Calculations on KPb2C2O6F (space group P63/mmc) with r2SCAN and r2SCAN+rVV10 yield an electronic contribution to the dielectric constant of 3.60, an ε0 − ε∞ of 26.9, an optical index n of 1.90, a birefringence magnitude of 0.272, a reflectance R (hν < Eg) of 0.096 and an αe of 18.3 Å³ per formula unit.

With DFT (r2SCAN), we obtain for BaSi7N10 (space group Pc) an electronic contribution to the dielectric constant of 4.08, an ε0 − ε∞ of 7.77, an optical index n of 2.02, a birefringence magnitude of 0.016, a reflectance R (hν < Eg) of 0.114 and an αe of 25.8 Å³ per formula unit.

Calculations on FeBiBa2O6 (space group Fm-3m) with r2SCAN+U and HSE06 yield an electronic contribution to the dielectric constant of 5.70, an ε0 − ε∞ of 21.6, an optical index n of 2.39, a birefringence magnitude of 0.000, a reflectance R (hν < Eg) of 0.168 and an αe of 20.6 Å³ per formula unit.

Calculations on Fe3OF5 (space group C2/m) with hybrid DFT (HSE06) yield an electronic contribution to the dielectric constant of 2.91, an optical index n of 1.71, a birefringence magnitude of 0.107, a reflectance R (hν < Eg) of 0.068 and an αe of 9.85 Å³ per formula unit.

Calculations on Al2Ge2O7 (space group C2/c) with DFT (r2SCAN) yield an electronic contribution to the dielectric constant of 2.96, an ε0 − ε∞ of 4.44, an optical index n of 1.72, a birefringence magnitude of 0.022, a reflectance R (hν < Eg) of 0.070 and an αe of 11.9 Å³ per formula unit.

With hybrid DFT (HSE06), we obtain for Er3PrS6 (space group P21/m) an electronic contribution to the dielectric constant of 6.04, an optical index n of 2.46, a birefringence magnitude of 0.036, a reflectance R (hν < Eg) of 0.178 and an αe of 34.9 Å³ per formula unit.

Calculations on Ti3ZrPb4O12 (space group I4mm) with DFT (r2SCAN) yield an electronic contribution to the dielectric constant of 5.93, an ε0 − ε∞ of 66.7, an optical index n of 2.43, a birefringence magnitude of 0.067, a reflectance R (hν < Eg) of 0.174 and an αe of 39.8 Å³ per formula unit.

Calculations on Hf3Sr4O10 (space group I4/mmm) with DFT (r2SCAN) yield an electronic contribution to the dielectric constant of 3.94, an optical index n of 1.98, a birefringence magnitude of 0.006, a reflectance R (hν < Eg) of 0.109, an αe of 29.1 Å³ per formula unit and a highest polar LO phonon frequency of 754 1/cm.

Calculations on Ce(SO4)2·4H2O (space group Fddd) with r2SCAN and r2SCAN+rVV10 yield an electronic contribution to the dielectric constant of 3.59, an ε0 − ε∞ of 7.37, an optical index n of 1.89, a birefringence magnitude of 0.293, a reflectance R (hν < Eg) of 0.095 and an αe of 24.8 Å³ per formula unit. When Ce(SO4)2(H2O)4 (phase not stated) is measured, the refractive index is 1.689 (at 589 nm, middle principal value).

Calculations on alpha-LaB3O6 with DFT (r2SCAN) yield an electronic contribution to the dielectric constant of 3.16, an ε0 − ε∞ of 5.74, an optical index n of 1.78, a birefringence magnitude of 0.102, a reflectance R (hν < Eg) of 0.078 and an αe of 10.6 Å³ per formula unit. As measured, LaB3O6 (C2/c) has a refractive index of 1.769 (monoclinic, single crystal, at 589 nm, middle principal value).

With DFT (r2SCAN), we obtain for ErKP2S7 (space group P21/c) an electronic contribution to the dielectric constant of 4.59, an ε0 − ε∞ of 3.95, an optical index n of 2.14, a birefringence magnitude of 0.280, a reflectance R (hν < Eg) of 0.132 and an αe of 34.5 Å³ per formula unit.

With r2SCAN+rVV10 and HSE06, we obtain for CaMn2Sb2 (space group P-3m1) an electronic contribution to the dielectric constant of 9.85, an ε0 − ε∞ of 3.96, an optical index n of 3.14, a birefringence magnitude of 0.053, a reflectance R (hν < Eg) of 0.267 and an αe of 23.1 Å³ per formula unit.

Calculations on SnCrO4 (space group P21/c) with hybrid DFT (HSE06) yield an electronic contribution to the dielectric constant of 6.30, an optical index n of 2.51, a birefringence magnitude of 0.222, a reflectance R (hν < Eg) of 0.185 and an αe of 9.84 Å³ per formula unit.

Calculations on Ba2B2O5 (space group P21/c) with DFT (r2SCAN) yield an electronic contribution to the dielectric constant of 2.85, an ε0 − ε∞ of 5.95, an optical index n of 1.69, a birefringence magnitude of 0.085, a reflectance R (hν < Eg) of 0.066 and an αe of 13.0 Å³ per formula unit.

Calculations on SnTe3O8 (space group Ia-3) with hybrid DFT (HSE06) yield an electronic contribution to the dielectric constant of 4.04, an optical index n of 2.01, a birefringence magnitude of 0.000, a reflectance R (hν < Eg) of 0.112 and an αe of 21.4 Å³ per formula unit.

Calculations on Ba2MgSnS5 (space group Cmc21) with r2SCAN and r2SCAN+rVV10 yield an electronic contribution to the dielectric constant of 5.48, an ε0 − ε∞ of 6.95, an optical index n of 2.34, a birefringence magnitude of 0.084, a reflectance R (hν < Eg) of 0.161 and an αe of 33.3 Å³ per formula unit.

With hybrid DFT (HSE06), we obtain for RhCoBaO6 (space group P1) an electronic contribution to the dielectric constant of 8.92, an optical index n of 2.99, a birefringence magnitude of 1.452, a reflectance R (hν < Eg) of 0.248 and an αe of 22.0 Å³ per formula unit.

With DFT (r2SCAN), we obtain for full-Heusler Fe2TaAl (space group Fm-3m) an electronic contribution to the dielectric constant of 27.4, an ε0 − ε∞ of 21.4, an optical index n of 5.24, a birefringence magnitude of 0.000, a reflectance R (hν < Eg) of 0.462 and an αe of 10.8 Å³ per formula unit.

Calculations on KFeH2P2O6 (space group P63mc) with hybrid DFT (HSE06) yield an electronic contribution to the dielectric constant of 2.82, an optical index n of 1.68, a birefringence magnitude of 0.146, a reflectance R (hν < Eg) of 0.064 and an αe of 13.6 Å³ per formula unit.

Calculations on SrZrO3 (space group Imma) with DFT (r2SCAN) yield an electronic contribution to the dielectric constant of 4.24, an ε0 − ε∞ of 35.9, an optical index n of 2.06, a birefringence magnitude of 0.017, a reflectance R (hν < Eg) of 0.120 and an αe of 8.63 Å³ per formula unit.

With hybrid DFT (HSE06), we obtain for MgSeF6 (space group P21/c) an electronic contribution to the dielectric constant of 2.39, an optical index n of 1.55, a birefringence magnitude of 0.004, a reflectance R (hν < Eg) of 0.046 and an αe of 8.00 Å³ per formula unit.

Calculations on NiCa2F6 (space group P42/mnm) with r2SCAN+U and HSE06 yield an electronic contribution to the dielectric constant of 2.09, an ε0 − ε∞ of 3.82, an optical index n of 1.44, a birefringence magnitude of 0.029, a reflectance R (hν < Eg) of 0.033 and an αe of 8.07 Å³ per formula unit.

Calculations on Ba3LuRu2O9 (space group P63/mmc) with r2SCAN and HSE06 yield an electronic contribution to the dielectric constant of 5.74, an ε0 − ε∞ of 17.8, an optical index n of 2.40, a birefringence magnitude of 0.551, a reflectance R (hν < Eg) of 0.169 and an αe of 31.4 Å³ per formula unit.

With r2SCAN and r2SCAN+rVV10, we obtain for TlCl2 (space group I41/a) an electronic contribution to the dielectric constant of 3.73, an ε0 − ε∞ of 8.17, an optical index n of 1.93, a birefringence magnitude of 0.013, a reflectance R (hν < Eg) of 0.101 and an αe of 10.4 Å³ per formula unit.